Ga$_4$Au$_3$Cu$_4$ in No. 1 was studied in r2SCAN, where its plasma energy equals 5.94 eV, its square root of the mean-square Fermi velocity equals 8.67 ×10⁵ m/s, its ρ·λ equals 13.0 ×10⁻¹⁶ Ω m², its smallest intraband plasma frequency equals 5.16 eV, its ħω_p (max) equals 6.64 eV and its product of resistivity and electron mean free path along the most favourable axis equals 10.5 ×10⁻¹⁶ Ω m².